{"compound": "Ba2AlTaO6", "space_group": "Fm-3m", "system": "+1.5% uniaxial strain along [001]", "method": "HSE06+BSE", "binding energy of the lowest Q = 0 exciton [eV]": 0.705, "real part of the complex refractive index at 589 nm with excitonic effects": 2.246}
{"compound": "orthorhombic CsRbCaClI3", "space_group": "#44", "method": "HSE06+BSE", "binding energy of the lowest Q = 0 exciton [eV]": 0.721, "optical gap (lowest bright exciton) [eV]": 4.271, "real part of the complex refractive index at 589 nm with excitonic effects": 1.961}
{"compound": "B-type Y2O3", "experiment": "refractive index 1.97 (B-type, at 589 nm, only one index listed)", "method": "HSE06+BSE", "binding energy of the lowest Q = 0 exciton [eV]": 0.614, "real part of the complex refractive index at 589 nm with excitonic effects": 2.076}
{"compound": "CaSc2ZrO6", "space_group": "R3", "system": "+1.2% shear strain between [11-20] and [0001]", "method": "HSE06+BSE", "binding energy of the lowest Q = 0 exciton [eV]": 0.902, "optical gap (lowest bright exciton) [eV]": 5.309, "real part of the complex refractive index at 589 nm with excitonic effects": 2.131}
{"compound": "monoclinic Ba3MoO6", "space_group": "#12", "method": "HSE06+BSE", "binding energy of the lowest Q = 0 exciton [eV]": 1.266, "optical gap (lowest bright exciton) [eV]": 2.920}
{"compound": "RbLi2CuS2", "space_group": "I4/mmm", "method": "HSE06+BSE", "binding energy of the lowest Q = 0 exciton [eV]": 0.891, "optical gap (lowest bright exciton) [eV]": 3.418, "real part of the complex refractive index at 589 nm with excitonic effects": 2.227}
{"compound": "monoclinic SrLa2TiO6", "space_group": "#12", "method": "HSE06+BSE", "remark": "doubtful", "binding energy of the lowest Q = 0 exciton [eV]": 0.759, "optical gap (lowest bright exciton) [eV]": 4.393, "real part of the complex refractive index at 589 nm with excitonic effects": 2.235}
{"compound": "LiF", "space_group": "Fm-3m", "system": "-1.6% biaxial strain in the (110) plane", "experiment": "unstrained LiF (Fm-3m): exciton binding energy 1600 meV, refractive index 1.38 (visible)", "method": "HSE06+BSE", "binding energy of the lowest Q = 0 exciton [eV]": 2.124, "optical gap (lowest bright exciton) [eV]": 9.509, "real part of the complex refractive index at 589 nm with excitonic effects": 1.480}